Simulation summary

trigonal PbGeP2 (P3m1)
functional: r²SCAN+D3(BJ)
volume: 27 Å³ per atom